We ran r²SCAN+D3(BJ) on Ga2AlB3N6 (P-62m) and found that its volume per atom is 12 A^3/atom.
When KReF6 (Fm-3m) (+3% strain along the [110] axis, no transverse cell relaxation) is calculated with DFT (PBEsol), the total magnetic moment per atom is 0.2 μB/atom.
We ran DFT (PBEsol) on MgSbTe2Cl (C2/m) and found that its orientationally averaged effective hole mass (harmonic average) is 0.477 m0, its VRH shear modulus G is 15.05 GPa, its Hill Young's modulus EH is 37.76 GPa, its Poisson's ratio (Voigt–Reuss–Hill average) is 0.254 and its aggregate compressional wave velocity VP is 3.059 km/s.
We ran DFT (PBEsol) on Mg3BN3 (P4/mmm) ((100) biaxial strain, ε∥ = +1.5%, ε⊥ = 0) and found that its minimum optical phonon frequency ω_min at the Γ point (imaginary modes negative) is 144.4 cm-1.
When Cd3Zn3SeTe5 (P2/m) is calculated with r2SCAN meta-GGA, the lattice parameter a is 7.173 Å, the unit-cell edge length b is 4.149 Å, the unit-cell parameter c is 10.23 Å, the mass density is 6.821 g/cm3, the average nearest-neighbor distance is 2.786 Å and the angle β between the conventional lattice vectors a and c is 91.86 degrees.
We ran r2SCAN meta-GGA on Ca3La6BC2Pb3 (C2/m) and found that its mass density is 6.319 g/cm3, its average nearest-neighbor distance is 2.789 Å, its lattice parameter a is 12.68 Å, its unit-cell edge length b is 7.405 Å, its unit-cell parameter c is 9.013 Å and its angle β between the conventional lattice vectors a and c is 90.81 degrees.
We ran HSE06+D3(BJ) on Mo3S2Te4 (P3m1) (P = 4.5 GPa) and found that its theoretical Eg is 0.0 eV.
When Ir8Te5S7 (P1) is calculated with DFT (PBEsol), the volume per atom is 18 A^3/atom.